Simulation summary

* hydroxylated m-HfO2(-111) surface with 2.3 nm⁻² terminal and 2.3 nm⁻² bridging OH, reaction O-H* + O-Mg(C5H5)* → (O)2Mg* + CpH (later ligand exchange; following O-H* + MgCp2 → O-Mg(C5H5)* + CpH; the grafted Mg is bonded to two O and one OH of the surface), cell area 1.31 nm²: HSE06-D3(BJ)//r2SCAN+rVV10 calculated gap of the thin slab with its surface states (before the step) 4.50 eV, highest occupied level of the slab (before the step, relative to vacuum) -6.25 eV, lowest unoccupied level of the slab (before the step, relative to vacuum) -1.75 eV, calculated gap of the thin slab with its surface states (at the transition state) 4.61 eV, calculated gap of the thin slab with its surface states (after the step, with any gaseous product gone) 4.90 eV, highest occupied level of the slab (after the step, with any gaseous product gone, relative to vacuum) -6.47 eV
* bare Si0.5Ge0.5(100), with buckled dimers (p(2×2)), etch step ClF3(g) → ClF (near the surface, with no covalent bond to it) + F (on 1 Ge) + F (on 1 Si) (ClF3 breaking its Cl-F bond), 1.22 nm² cell: HSE06-D3(BJ)//r2SCAN+rVV10 (remark: its k-points omit Γ, so the gap may be too wide; one random arrangement of the alloy) calculated gap of the thin slab with its surface states (before the step) 0.92 eV, highest occupied level of the slab (before the step, relative to vacuum) -5.43 eV, lowest unoccupied level of the slab (before the step, relative to vacuum) -4.51 eV
* bare (110) surface of GaP, etch step *Ga + *PH2 + HF(g) → *Ga-F + PH3(g) (HF turning PH2 into PH3; once the site has reacted with 2 HF), cell area 1.25 nm²: r2SCAN+rVV10 (remark: its k-points omit Γ, so the gap may be too wide) calculated gap of the thin slab with its surface states (before the step) 1.86 eV, calculated gap of the thin slab with its surface states (after the step, with any gaseous product gone) 1.87 eV
* H-Ge(110) surface with each top Ge atom singly terminated, etch step (*Ge)(*GeH)GeCl2 + HCl(g) → (*Ge)GeCl3 + *GeH2 (HCl breaking the Ge-Ge chain bond; once the site has reacted with 1 HCl), cell area 1.36 nm²: r2SCAN+rVV10 (remark: its k-points omit Γ, so the gap may be too wide; other bonds change too; the saddle covers only a later part of the step) calculated gap of the thin slab with its surface states (at the transition state) 0.57 eV